## the gas-phase reaction Cu(hfac)(thf) → Cu(hfac) + THF, hfac: hexafluoroacetylacetonato, thf: tetrahydrofuran
ωB97M(2)//PBE0-D3(BJ) results
remark: this method missed its lab check
enthalpy of bond dissociation at 298 K: 115.8 kJ/mol

## wurtzite GaN with Si on 6.25% of the cation sites and compensating vacancies on 2.08% of the cation sites, stress-free, one quasi-random Ga44Si3N48 cell, uniform polarization reversal through the layered hexagonal structure
DFT (PBEsol) results
remark: not checked against measurements
polarization reversal barrier: 436.6 meV per formula unit
total energy change on polarization reversal with the dopant configuration frozen: 0.0 meV per formula unit
c-axis spontaneous polarization, half the polarization change on switching: 135.6 μC cm⁻²

## (001)-oriented Si with an otherwise H-saturated 2×1 surface reconstruction, reaction GeH3Cl(g) → GeH3* + Cl* (dissociative adsorption) at the two atoms of one dimer (bare Si and bare Si), 2.36 nm² surface cell
rev-vdW-DF2//r2SCAN+rVV10 results
remark: r2SCAN+rVV10 missed its lab check on barriers
ΔE‡ relative to the adsorbed reactants: 0.12 eV
transition-state energy relative to the separated reactants: -0.43 eV
barrier ΔE‡ to the back reaction: 2.24 eV

## HfBr$_4$/hydroxylated m-HfO$_2$($\bar{1}$11), OH density 2.3 nm⁻² terminal and 2.3 nm⁻² bridging, intact molecule, surface coverage 0.76 nm^-2
ωB97M-V//r2SCAN+rVV10 results
remark: not checked against measurements; at best metastable, as a reacted form is lower in r2SCAN+rVV10; a bond of the surface opens
binding energy to the surface (negative if bound): -3.24 eV